Simulation summary

formula	symmetry	case	functional	remark	surface energy per unit area [J/m^2]
Hf2Cu2Ga3	I4/mmm	(001) surface plane	DFT-r2SCAN	-	0.88
Cu8Mg4Ge4Te15S	Cm	(110) surface	DFT-r2SCAN	may be polar	0.41